Within PET-OMAD-S (machine-learned potential), MnAl$_6$ (Cmcm, No. 63) (+2.25% biaxial strain in the (001) plane) is found to have a strain energy per atom of 9.148 meV/atom and a mean in-plane normal stress in the tension-positive convention of 4.192 GPa.
Within MACE-MPA-0 (machine-learned potential), La$_2$MnCoSi$_2$ (P$\bar{4}$m2, No. 115) (+3.6% uniaxial strain along [110], other dimensions held) is found to have a strain energy per atom of 9.571 meV/atom and a uniaxial stress σ (positive in tension) of 3.999 GPa.
BaCaTi2O6 (P4/mmm) (-0.5% uniaxial strain along [110]) was studied in DFT (PBEsol), where its strain energy per atom equals 0.308 meV/atom and its uniaxial stress σ (positive in tension) equals -1.450 GPa.
Within DFT (PBEsol), ordered Ba$_2$NCl$_{0.2}$Br$_{0.8}$ (R$\bar{3}$m, No. 166) (+0.75% uniaxial strain along [11-20]) is found to have a strain energy per atom of 0.208 meV/atom and a uniaxial stress σ (positive in tension) of 0.337 GPa.
MnCoNi2 (Pmmm) (-2.4% uniaxial strain along [100], other dimensions held) was studied in MEAM (force field), where its strain energy per atom equals 6.583 meV/atom and its uniaxial stress σ (positive in tension) equals -8.089 GPa.
A two-dimensional structure of ordered Hf$_{0.5}$Ti$_{0.5}$SSe (+2.4% uniaxial strain along a shortest lattice vector) was studied in DFT (PBE), where its strain energy per atom equals 3.951 meV/atom and its 2D uniaxial stress σ (positive in tension) equals 1.524 N/m.
Within DFT (PBE), ordered Zn$_{0.5}$Cd$_{0.5}$O (Cm, No. 8) (-1% biaxial strain in the (010) plane) is found to have a strain energy per atom of 1.248 meV/atom and a mean in-plane normal stress in the tension-positive convention of -1.288 GPa.
Within SevenNet-0 (machine-learned potential), sillimanite (Al$_2$SiO$_5$) (-3% biaxial strain in the (100) plane) is found to have a strain energy per atom of 17.86 meV/atom and a mean in-plane normal stress in the tension-positive convention of -9.075 GPa.